DFT results

Formula, Case, Theory, Computed largest Eg near the Fermi energy [eV], Computed HOMO-LUMO energy gap ΔEHL [eV]
InGa3Se3S, "neutral sulfur vacancy in a sheet, cell size N_atoms = 48", hybrid DFT (HSE06), 1.464, 1.464